First-principles data

the gas-phase dissociation Hf(NHMe)(NMe2)3⁺ → Hf(NHMe)(NMe2)2⁺ + NMe2 / ωB97M-V//ωB97X-D3(BJ) (remark: not checked against measurements) / ΔE of dissociation at 0 K: 2.46 eV
bare Mo(110), band of the W-F stretch of F bonded to W (one mode per cell) at the reacting site after the step WF4* → WF3* + F* (earlier: WF6 dissociates at its bond to F, then the fragment gives F to the face), 1.1 nm² cell / DFT-PBEsol (remark: not checked against measurements; the product may have lower forms) / IIR per cell (E ⊥ surface): 91 km/mol
(0001) surface of β-Si₃N₄ covered with NH₂ (6.0 nm⁻²) and NH (6.0 nm⁻²), reaction N-H* + N-Ta(NH2)4* → (N)2Ta(NH2)3* + NH3 (condensation; following N-H* + TaCl5 → N-TaCl4* + HCl and then N-TaCl4* + NH3 → N-TaCl3(NH2)* + HCl and then N-TaCl3(NH2)* + NH3 → N-TaCl2(NH2)2* + HCl and then N-TaCl2(NH2)2* + NH3 → N-TaCl(NH2)3* + HCl and then N-TaCl(NH2)3* + NH3 → N-Ta(NH2)4* + HCl; the grafted Ta is bonded to one NH of the surface), 1.50 nm² surface cell / r2SCAN+rVV10 (remark: may be largely strain) / ZPE change from reactants to separated products: -0.03 eV
short-circuited W(110)/Hf₀.₅Zr₀.₅O₂(001)/W(110) capacitor with a polar Pca2_1 film, 8 cation planes thick, ordered alloy, bcc W strained to fit the film, abrupt single-domain model, polarization counted from cubic fluorite, with Y in place of all the outermost cations and 1/2 O removed for each outermost cation at its top interface, at the bottom electrode / PBEsol with a finer k-mesh on r2SCAN+rVV10 geometries (remark: the same calculation in r2SCAN+rVV10 missed its lab check; includes any change in the interface's bonding) / change in electron Schottky barrier height on polarization reversal (P away from minus toward the electrode): -0.53 eV